First-principles data

Compound; Space group; Functional; Remark; Result
WCrMn; No. 74; r²SCAN; -; sizes of spin moments (with spin-orbit coupling, Mn) 2.01 μB
MgMoRh6; No. 123; r²SCAN; metallic, and in good metals electrons carry most of the heat; "bulk over shear modulus 1.78; longitudinal sound speed 6.18 km/s; transverse sound speed 3.50 km/s; mean sound speed 3.89 km/s; Debye temperature 480 K; minimum lattice thermal conductivity 1.3 W/(m K)"
Ba3Sc2S6; No. 139; HSE; -; "calculated least direct gap 1.94 eV; calculated band gap with spin-orbit coupling 1.94 eV"
ZrCo2Cu; No. 123; r²SCAN; -; "site moments (Zr) -0.23 μB; site moments (Co) 0.74 μB; site moments (Cu) -0.04 μB"
C12H8F6O3; No. 2; r2SCAN+rVV10; -; "electrons per atom (filled shells, F 2p) 5.2; band centre from the valence band top (filled shells, F 2p) -6.35 eV"
C13H9BrF3N; No. 11; r2SCAN+rVV10; -; volume 10 Å³ per atom
TbCuSb2; P4/nmm; r²SCAN; -; "reflectance (450 nm) 47 %; reflectance (550 nm) 49 %; reflectance (633 nm) 49 %; reflectance (650 nm) 49 %"
Au8Sb; No. 139; r²SCAN; -; formation energy 0.1 eV per atom
Au5In2Al; No. 8; r²SCAN; -; "plasma frequency 5.53 eV; rms Fermi velocity 8.66 ×10⁵ m/s; resistivity times mean free path 14.8 ×10⁻¹⁶ Ω m²; lowest plasma frequency 5.26 eV; highest plasma frequency 5.78 eV; resistivity times mean free path along best axis 13.7 ×10⁻¹⁶ Ω m²"
Gd3Ag3GeSi2; No. 189; r²SCAN; -; "electrons per atom (filled shells, Ge 4s) 1.5; band centre from the Fermi level (filled shells, Ge 4s) -8.54 eV; electrons per atom (filled shells, Ge 4p) 3.3; band centre from the Fermi level (filled shells, Ge 4p) -2.44 eV; electrons per atom (filled shells, Si 3p) 3.2; band centre from the Fermi level (filled shells, Si 3p) -2.27 eV"
Ca4Ag2Ge; No. 166; r²SCAN; -; "mean Bader basin volume (Ca) 16.7 Å³; mean Bader basin volume (Ag) 44.6 Å³; mean Bader basin volume (Ge) 37.1 Å³"
NaTm(SeO4)2; No. 2; r²SCAN; -; "elastic constant (C24) -5.5 GPa; elastic constant (C25) 1.3 GPa; elastic constant (C26) 10.4 GPa; elastic constant (C34) 2.9 GPa; elastic constant (C35) 2.7 GPa; elastic constant (C36) 11.5 GPa"
VW2Cr; No. 123; r²SCAN; -; "electrons per atom (filled shells, V 3d) 3.9; band centre from the Fermi level (filled shells, V 3d) -1.87 eV; electrons per atom (filled shells, W 5d) 4.9; band centre from the Fermi level (filled shells, W 5d) -2.64 eV; electrons per atom (filled shells, Cr 3d) 5.2; band centre from the Fermi level (filled shells, Cr 3d) -2.11 eV"
Ca3Ni8Pd; No. 166; r²SCAN; -; magnetic moment 0.3 μB per atom
Ti2GeC MAX phase; P63/mmc; r²SCAN; -; "electrons per atom (filled shells, C 2p) 3.4; band centre from the Fermi level (filled shells, C 2p) -3.69 eV"
Sr3AuAl3Si2; P-62m; r²SCAN; -; "colour CIELAB (L*) 81; colour CIELAB (a*) -2; colour CIELAB (b*) 5; colour CIELAB (C*) 5"
C12H9ClMnN8; P-1; r2SCAN+rVV10; -; bulk modulus 15 GPa
Na2H4Te2O7; P-1; r²SCAN; -; "elastic constant (C11) 54.8 GPa; elastic constant (C12) 14.3 GPa; elastic constant (C13) 13.4 GPa; elastic constant (C22) 28.4 GPa; elastic constant (C23) 9.2 GPa; elastic constant (C33) 61.7 GPa"
La2Te4SO14; No. 2; r2SCAN shifted to the HSE06 gap; -; "refractive index at 589 nm (at 16° from b) 1.93; refractive index at 589 nm (at 36° from c) 1.99; refractive index at 589 nm (at 14° from a) 2.05"
PdGa2Al8; No. 12; r²SCAN; -; "colour CIELAB (L*) 93; colour CIELAB (a*) 0.00; colour CIELAB (b*) -1; colour CIELAB (C*) 1"
NaFePO4; Pnma; r2SCAN+U shifted to the HSE06 gap; -; "onset of direct absorption at 1 per μm 4.17 eV; calculated onset above band gap 0.26 eV; onset of direct absorption at 10 per μm 6.09 eV; direct absorption at 589 nm 0.00 per μm; efficiency of an ideal solar cell 0.5 μm thick by direct absorption 0.0 %"
MnFe2P; No. 82; r²SCAN; -; "nearest neighbours (Fe–P) 2.29 Å; nearest neighbours (Mn–P) 2.30 Å"
ZnIn2Bi; No. 160; r2SCAN+rVV10; -; "width of hyperbolic range 0.00 eV; mean interband ε2 from 800 to 2500 nm 71"
Li2PmTbTe4; No. 10; r2SCAN+rVV10; -; volume 29 Å³ per atom